Calculated properties

According to scalar-relativistic r²SCAN, a pair of neutral Al and Cr atoms in vacuum (most stable electronic state found, E = 0 for the dissociated atoms) (remark: not checked against measurements) has an interaction energy (1 Å apart) of 64.69 eV, an interaction energy (1.1 Å apart) of 40.65 eV, an interaction energy (1.2 Å apart) of 26.17 eV, an interaction energy (1.3 Å apart) of 17.23 eV, an interaction energy (1.4 Å apart) of 11.51 eV and an interaction energy (1.5 Å apart) of 7.792 eV.
At the scalar-relativistic MP2 level, a pair of neutral He and Rb atoms in vacuum (most stable electronic state found, E = 0 for the dissociated atoms) (remark: not checked against measurements) shows an interaction energy (0.07 Å apart) of 8898.7 eV, an interaction energy (0.1 Å apart) of 5216.6 eV, an interaction energy (0.125 Å apart) of 3629.9 eV, an interaction energy (0.15 Å apart) of 2635.6 eV, an interaction energy (0.2 Å apart) of 1517.1 eV and an interaction energy (0.25 Å apart) of 960.8 eV.
At the scalar-relativistic LDA level, a pair of neutral Ti and Ge atoms in vacuum (most stable electronic state found, E = 0 for the dissociated atoms) (remark: not checked against measurements) shows an interaction energy (0.25 Å apart) of 7651.1 eV, an interaction energy (0.3 Å apart) of 4957.9 eV, an interaction energy (0.35 Å apart) of 3399.3 eV, an interaction energy (0.4 Å apart) of 2427.4 eV, an interaction energy (0.45 Å apart) of 1703.5 eV and an interaction energy (0.5 Å apart) of 1207.7 eV.
According to scalar-relativistic CCSD(T), a pair of neutral H and S atoms in vacuum (most stable electronic state found, E = 0 for the dissociated atoms) (remark: not checked against measurements) has an interaction energy (0.25 Å apart) of 269.2 eV, an interaction energy (0.3 Å apart) of 191.1 eV, an interaction energy (0.35 Å apart) of 141.1 eV, an interaction energy (0.4 Å apart) of 106.1 eV, an interaction energy (0.45 Å apart) of 80.21 eV and an interaction energy (0.5 Å apart) of 60.45 eV.
At the scalar-relativistic r²SCAN level, an isolated pair of neutral Mn and Ta atoms (lowest electronic state found, relative to the separate atoms) (remark: not checked against measurements; lacks spin-orbit coupling, which matters here) shows an interaction energy (1.6 Å apart) of 0.428 eV, an interaction energy (1.8 Å apart) of -1.658 eV and an interaction energy (2 Å apart) of -2.066 eV.
According to scalar-relativistic r²SCAN, a pair of neutral Zn and Bi atoms in vacuum (most stable electronic state found, E = 0 for the dissociated atoms) (remark: not checked against measurements; lacks spin-orbit coupling, which matters here) has an interaction energy (1.8 Å apart) of 5.989 eV, an interaction energy (2 Å apart) of 2.272 eV, an interaction energy (2.2 Å apart) of 0.761 eV, an interaction energy (2.4 Å apart) of 0.120 eV, an interaction energy (2.6 Å apart) of -0.230 eV and an interaction energy (2.8 Å apart) of -0.326 eV.
At the scalar-relativistic ωB97M-V level, a pair of neutral K and As atoms in vacuum (most stable electronic state found, E = 0 for the dissociated atoms) (remark: not checked against measurements) shows an interaction energy (0.5 Å apart) of 1187.5 eV, an interaction energy (0.6 Å apart) of 652.3 eV, an interaction energy (0.7 Å apart) of 393.5 eV, an interaction energy (0.8 Å apart) of 254.8 eV, an interaction energy (0.9 Å apart) of 169.3 eV and an interaction energy (1 Å apart) of 112.8 eV.
According to scalar-relativistic r²SCAN, an isolated pair of neutral Tc and Ir atoms (lowest electronic state found, relative to the separate atoms) (remark: not checked against measurements; r2SCAN's free Tc atom has a configuration that isn't the lowest in CCSD(T); lacks spin-orbit coupling, which matters here) has an interaction energy (1.8 Å apart) of -1.070 eV and an interaction energy (2 Å apart) of -3.428 eV.
According to scalar-relativistic Hartree-Fock, a pair of neutral Na and V atoms in vacuum (most stable electronic state found, E = 0 for the dissociated atoms) (remark: not checked against measurements) has an interaction energy (1 Å apart) of 60.79 eV, an interaction energy (1.1 Å apart) of 39.93 eV, an interaction energy (1.2 Å apart) of 26.21 eV, an interaction energy (1.3 Å apart) of 17.47 eV, an interaction energy (1.4 Å apart) of 11.95 eV and an interaction energy (1.5 Å apart) of 8.468 eV.
According to scalar-relativistic Hartree-Fock, a pair of neutral N and Rh atoms in vacuum (most stable electronic state found, E = 0 for the dissociated atoms) (remark: not checked against measurements) has an interaction energy (1 Å apart) of 33.00 eV, an interaction energy (1.1 Å apart) of 18.69 eV, an interaction energy (1.2 Å apart) of 10.63 eV, an interaction energy (1.3 Å apart) of 6.064 eV, an interaction energy (1.4 Å apart) of 3.727 eV and an interaction energy (1.5 Å apart) of 2.634 eV.
According to scalar-relativistic MP2, a pair of neutral Ne and Cu atoms in vacuum (most stable electronic state found, E = 0 for the dissociated atoms) (remark: not checked against measurements; less sure, as one determinant describes the pair poorly; far from CCSD(T), as second order isn't enough) has an interaction energy (1.4 Å apart) of 7.725 eV.
According to scalar-relativistic r²SCAN, a pair of neutral Tl and Bi atoms in vacuum (most stable electronic state found, E = 0 for the dissociated atoms) (remark: not checked against measurements) has an interaction energy (1 Å apart) of 442.8 eV and an interaction energy (1.1 Å apart) of 283.1 eV.
According to scalar-relativistic Hartree-Fock, a pair of neutral B and N atoms in vacuum (most stable electronic state found, E = 0 for the dissociated atoms) (remark: not checked against measurements) has an interaction energy (0.25 Å apart) of 569.3 eV, an interaction energy (0.3 Å apart) of 380.0 eV, an interaction energy (0.35 Å apart) of 265.9 eV, an interaction energy (0.4 Å apart) of 194.1 eV, an interaction energy (0.45 Å apart) of 146.7 eV and an interaction energy (0.5 Å apart) of 113.8 eV.
At the scalar-relativistic LDA level, a pair of neutral Se and Ru atoms in vacuum (most stable electronic state found, E = 0 for the dissociated atoms) (remark: not checked against measurements) shows an interaction energy (1.3 Å apart) of 36.41 eV, an interaction energy (1.4 Å apart) of 20.34 eV, an interaction energy (1.5 Å apart) of 10.22 eV, an interaction energy (1.6 Å apart) of 3.874 eV, an interaction energy (1.8 Å apart) of -2.307 eV and an interaction energy (2 Å apart) of -4.646 eV.
According to scalar-relativistic Hartree-Fock, a pair of neutral Rb and Tl atoms in vacuum (most stable electronic state found, E = 0 for the dissociated atoms) (remark: not checked against measurements; lacks spin-orbit coupling, which matters here) has an interaction energy (1.1 Å apart) of 178.4 eV, an interaction energy (1.2 Å apart) of 119.7 eV, an interaction energy (1.3 Å apart) of 82.15 eV, an interaction energy (1.4 Å apart) of 57.35 eV, an interaction energy (1.5 Å apart) of 40.61 eV and an interaction energy (1.6 Å apart) of 29.11 eV.
According to scalar-relativistic LDA, a pair of neutral Li and Cl atoms in vacuum (most stable electronic state found, E = 0 for the dissociated atoms) (remark: not checked against measurements) has an interaction energy (0.6 Å apart) of 95.50 eV, an interaction energy (0.7 Å apart) of 59.83 eV, an interaction energy (0.8 Å apart) of 40.28 eV, an interaction energy (0.9 Å apart) of 27.93 eV, an interaction energy (1 Å apart) of 18.41 eV and an interaction energy (1.1 Å apart) of 10.95 eV.